First-principles data

| Crystal | Space group | Functional | Result |
|---|---|---|---|
| RbTaS3 | Cmc21, No. 36 | DFT-HSE06 | computed minimum direct band gap 1.94 eV |
| Ba3(BO3)P | R3m | G0W0 with the Bethe-Salpeter equation (from r2SCAN) | G0W0-BSE energy of the first direct exciton 2.19 eV; computed E$_{b}$ of the optical-gap exciton 0.64 eV |
| PbZnTeO$_{6}$ | P4$_{2}$nm, tetragonal | r2SCAN+rVV10 | modulus of elasticity in shear 64 GPa; Young modulus 171 GPa |
| Ce2SeF4 | R-3m | DFT-r2SCAN | volume 16 Å³/atom |
| LiNiCoF6 | Cmmm | r2SCAN+U | volume 11 Å³/atom |
| Zr$_{2}$Cu$_{3}$Zn$_{2}$ | R$\bar{3}$m, rhombohedral | DFT-r2SCAN | density ρ 7.64 g/cm3; atomization energy per atom 3.91 eV atom⁻¹; DOS at the Fermi level 0.613 per eV per atom |
| α-CaAlF$_{5}$ | - | DFT-r2SCAN | ΔH$_{f}$ -4.0 eV atom⁻¹ |
| TlSrI3 | R3c | DFT-PBE | density ρ 4.53 g/cm3; formation energy with respect to competing phases 16 meV/atom; atomization energy per atom 2.81 eV atom⁻¹ |
| SrZrMoO$_{6}$ | P2$_{1}$2$_{1}$2, orthorhombic | DFT-PBE | volume 14 Å³/atom |
| Hf$_{2}$Ir$_{2}$Sn | P4/mbm, tetragonal | DFT-PBE | ΔH$_{f}$ -0.8 eV atom⁻¹ |
| Y$_{2}$Co$_{11}$Ni$_{6}$ | R$\bar{3}$m, rhombohedral | DFT-r2SCAN | ΔH$_{f}$ -0.1 eV atom⁻¹ |
| Li$_{2}$Cr$_{2}$O$_{7}$ | P$\bar{3}$1m, trigonal | DFT-r2SCAN | computed minimum direct band gap 2.67 eV |
| Cs$_{2}$RhH$_{5}$ | Fmm2, orthorhombic | DFT-r2SCAN | ΔH$_{f}$ -0.2 eV atom⁻¹ |
| Fr$_{2}$TiF$_{6}$ | Fm$\bar{3}$m, cubic | DFT-HSE06 | volume 23 Å³/atom |
| CaPtSn | Pnma, orthorhombic | DFT-PBE | net spin moment 0.0 μB/atom |
| MnCoGe | P4/nmm | DFT-r2SCAN | volume 14 Å³/atom |